Computed values

| Compound | Symmetry | System | Functional | Remark | Surface energy [J/m²] | experiment |
|---|---|---|---|---|---|---|
| orthorhombic Rb2S | #62 | (010) face, 10.1 Å film | RPBE | doubtful: it includes the strain energy of another functional's geometry | 0.15 | - |
| tetragonal BiLaSr | #139 | (100) face, 4.9 Å film | PET-OMat-S (machine-learned potential) | - | 0.50 | - |
| NbNi3 | Pmmn | (100) surface, 8.5 Å film | LDA | doubtful: it includes the strain energy of another functional's geometry | 2.83 | - |
| AuSe | C2/m | (010) surface, 3.7 Å film | PBE | doubtful: it includes the strain energy of another functional's geometry | 0.53 | - |
| rhombohedral AgAu | #166 | (11-20) face, 4.4 Å film | PBE | - | 0.91 | - |
| orthorhombic Al2CoNi | #63 | (001) face, 8.2 Å film | MACE-MPA-0 (machine-learned potential) | - | 1.75 | - |
| orthorhombic Co2Cu3 | #71 | (001) face, 6.3 Å film | PBEsol | - | 3.25 | - |
| Pb4TeSSe2 | P4mm | (110) surface, 12.3 Å film | PBE | doubtful: it includes the strain energy of another functional's geometry | 0.13 | - |
| ZrO2 | P42/nmc | (100) surface, 8.9 Å film | PBEsol | doubtful: it includes the strain energy of another functional's geometry | 1.57 | ZrO2 (tetragonal, P42/nmc): mean surface energy 0.9 J/m² (powder, nanostructure, surface enthalpy, nanocrystalline, area from XRD crystallite size, oxide melt solution calorimetry) |
| tetragonal CoNiSi4 | #123 | (101) face, 12.3 Å film | PBEsol | - | 1.56 | - |
| monoclinic Co2FeNi3 | #12 | (100) face, 4.0 Å film | PET-OMat-S (machine-learned potential) | - | 2.00 | - |
| rhombohedral Hg5Se2Te3 | #160 | (11-20) face, 9.2 Å film | PET-MAD-S 1.6 (machine-learned potential) | - | 0.17 | - |
| tetragonal AlCoCuW | #99 | (110) face, 3.9 Å film | PBEsol | - | 2.19 | - |
| orthorhombic tridymite (O2Si) | #20 | (110) face, 4.4 Å film | PBE | - | 0.55 | O2Si (phase not stated): mean surface energy 0.3 J/m² |
| TiNbO4 | Cmmm | (100) surface, 6.6 Å film | PBEsol | - | 0.63 | - |
| orthorhombic CNb2 | #62 | (100) face, 5.4 Å film | optB88-vdW | doubtful: it includes the strain energy of another functional's geometry | 3.16 | - |